1. SiH2Br2 in Fdd2: r2SCAN+rVV10 shifted to the HSE06 gap refractive index n along [100] at λ = 589 nm 1.86, real part of the refractive index for E ∥ b at 589 nm 1.64, refractive index n in the crystallographic c direction at λ = 589 nm 1.76
2. HfPd5Al in P4/mmm: r²SCAN ħω_p 4.19 eV, Fermi velocity vF (rms) 7.80 ×10⁵ m/s, ρλ 22.6 ×10⁻¹⁶ Ω m², lowest Drude plasma frequency 3.66 eV, ωp,max 4.43 eV, ρ × λ (best axis) 20.4 ×10⁻¹⁶ Ω m²
3. C₁₁H₁₂ClFN₂O₂ in P-1: r2SCAN+rVV10 E_above_hull 235 meV atom⁻¹, atomization energy per atom 4.82 eV atom⁻¹, ρ 1.59 g/cc
4. Ba₂InTiSe₅ in Cmc2₁: r2SCAN+rVV10 Vzz at the In nucleus 9.67 ×10²¹ V/m², asymmetry parameter η of the In EFG tensor 0.79, absolute value of the nuclear quadrupole coupling constant of indium 181 MHz, highest In NQR frequency 28.5 MHz, Vzz at the Ti nucleus 6.30 ×10²¹ V/m², asymmetry parameter η of the Ti EFG tensor 0.08
5. PaNH2 in Pmmn: r²SCAN mean net atomic charge of Pa from Bader analysis 2.51 e, mean net atomic charge of N from Bader analysis -1.51 e, mean net atomic charge of H from Bader analysis -0.50 e
6. C₁₄H₁₄S₂ in P2₁: HSE computed band-gap energy 4.56 eV
7. Ba₂ZnSn₃ in Fmmm: r²SCAN number of electrons in occupied 5p states per Ba atom 6.0, barycentre of the filled part of the Ba 5p band referenced to the Fermi energy -14.09 eV, number of electrons in occupied 3d states per Zn atom 10, barycentre of the filled part of the Zn 3d band referenced to the Fermi energy -7.85 eV, number of electrons in occupied 5s states per Sn atom 1.6, barycentre of the filled part of the Sn 5s band referenced to the Fermi energy -7.69 eV
8. NiAu₂AlO₆ in C2/c: r2SCAN+U volume 11.0 A^3/atom
9. AgAu₅Zn in P4/mmm: r²SCAN unscreened Drude plasma energy 7.37 eV, lowest unscreened intraband plasma energy over electric-field directions 7.09 eV, plasmonic quality factor −ε1/ε2 at 633 nm 4.1, solar absorptance αs (opaque) 17 %, luminous transmittance of a 10 nm thick film 51 %, spectral extent of optical hyperbolicity 0.00 eV
10. dhcp Y in P6₃/mmc: r²SCAN (remark: metallic, and in good metals electrons carry most of the heat) ratio of bulk modulus to shear modulus 1.60, longitudinal elastic wave velocity (vl) 4.03 km s⁻¹, sound velocity vT (shear mode) 2.35 km s⁻¹, average elastic wave velocity vm 2.61 km s⁻¹, Debye temperature θD 241 K, minimum lattice thermal conductivity 0.47 W m⁻¹ K⁻¹ [expt.: Y (α, P63/mmc): longitudinal speed of sound 4280 m/s, transverse speed of sound 2420 m/s, or 2.42 km/s, Debye temperature 244.4 K (calorimetric, value at 0 K)]
11. ordered CuGaTe₀.₅S₁.₅ in C2: r²SCAN average volume of copper atoms by Bader partitioning 14.5 Å³, average volume of gallium atoms by Bader partitioning 13.8 Å³, average volume of tellurium atoms by Bader partitioning 33.7 Å³, average volume of sulfur atoms by Bader partitioning 24.7 Å³
12. CaPd5Sn3 in Cmcm: r²SCAN number of electrons in occupied 4d states per Pd atom 9.4, barycentre of the filled part of the Pd 4d band referenced to the Fermi energy -3.11 eV, number of electrons in occupied 5s states per Sn atom 1.5, barycentre of the filled part of the Sn 5s band referenced to the Fermi energy -7.70 eV, number of electrons in occupied 5p states per Sn atom 2.8, barycentre of the filled part of the Sn 5p band referenced to the Fermi energy -3.17 eV
13. Ce₂ScB₆C₃ in P6/mmm: r²SCAN reflectance at 450 nm 44 %, reflectance at 550 nm 54 %, reflectance at 633 nm 54 %, reflectance at 650 nm 54 %
14. SrPdCuSb₂ in P4/nmm: r²SCAN number of electrons in occupied 5p states per Sb atom 3.9, barycentre of the filled part of the Sb 5p band referenced to the Fermi energy -3.22 eV
15. ordered Hf₀.₅Zr₀.₅Pd in Pmc2₁: r²SCAN D(EF) with spin-orbit interaction 0.71 per eV per atom
16. Li₃Cu₂W₄O₁₆ in P1: r²SCAN E_form -2.03 eV atom⁻¹
17. Sr2Au5Sn2 in C2/m: r²SCAN ħω_p 3.45 eV, Fermi velocity vF (rms) 5.29 ×10⁵ m/s, ρλ 23.7 ×10⁻¹⁶ Ω m², lowest Drude plasma frequency 3.22 eV, ωp,max 3.78 eV, ρ × λ (best axis) 20.2 ×10⁻¹⁶ Ω m²
18. Ca₃IrO₆ in P2₁/c: r²SCAN C11 202 GPa, C12 110 GPa, C13 75.0 GPa, C22 234 GPa, C23 74.0 GPa, C33 219 GPa
19. InF4 in C2/m: r2SCAN+SOC spin-splitting energy ΔE (VB) 0.00 meV, coefficient α of the SOC-induced valence-band spin splitting 0.00 eV Å, spin splitting ΔCB 0.00 meV, CB spin-splitting coefficient α 0.00 eV Å
20. La7In3N2 in Cmmm: r²SCAN La 5d projected DOS at the Fermi level (states/eV per La atom) 0.85, La 4f projected DOS at the Fermi level (states/eV per La atom) 0.091, In 5s projected DOS at the Fermi level (states/eV per In atom) 0.028, In 5p projected DOS at the Fermi level (states/eV per In atom) 0.41, N 2p projected DOS at the Fermi level (states/eV per N atom) 0.063
21. CaCu2O4 in I41/a: r²SCAN CBM effective mass 2.60 m₀
22. Ba₃ZnPu₂O₉ in P-3m1: r²SCAN shortest Pu–O distance 2.08 Å, shortest Zn–O distance 2.13 Å, shortest Ba–O distance 2.93 Å
23. Ni₂PdF₈ in C2/m: r2SCAN+U net magnetization 0.00 μ_B/atom
24. MoO2Br2 in Cc: r2SCAN+rVV10 me*[001] 0.46 m₀, effective electron mass in the b direction 1.6 m₀
25. K₂UPuSe₄ in P2/m: r2SCAN+rVV10 E_above_hull 0.0 meV atom⁻¹, atomization energy per atom 4.54 eV atom⁻¹, ρ 6.04 g/cc
26. Hf₄CoRu₃ in Pmmm, Mössbauer hyperfine parameters of 99Ru: r²SCAN ⟨δ⟩ relative to Ru metal -0.02 mm/s
27. C₁₂H₈O₄ in P-1: HSE computed lowest direct bandgap 3.19 eV, computed energy gap including spin-orbit interaction 3.13 eV
28. YbAgSi in P-62m: r²SCAN ρλ product along the least favorable axis 21.6 ×10⁻¹⁶ Ω m², spin polarisation of the current 36 %
29. Nd₅As₄O₁₂Cl₃ in P2/c: r²SCAN number of electrons in occupied 2p states per O atom 4.9, occupied O 2p band centre relative to the VBM -2.84 eV, number of electrons in occupied 3p states per Cl atom 5.5, occupied Cl 3p band centre relative to the VBM -2.15 eV
30. CaBiCr₂O₆ in Pmn2₁: r2SCAN+U unsigned on-site spin magnetic moment (Cr, w/ SOC) 2.24 μB, total spin magnetization with SOC 4.99 μB per formula unit
31. V2P in P-62m: r²SCAN (remark: metallic, and in good metals electrons carry most of the heat) ratio of bulk modulus to shear modulus 2.05, longitudinal elastic wave velocity (vl) 7.86 km s⁻¹, sound velocity vT (shear mode) 4.28 km s⁻¹, average elastic wave velocity vm 4.77 km s⁻¹, Debye temperature θD 613 K, minimum lattice thermal conductivity 1.7 W m⁻¹ K⁻¹
32. FeB in Cmcm: r²SCAN shortest B–B bond length 1.78 Å, shortest Fe–B distance 2.15 Å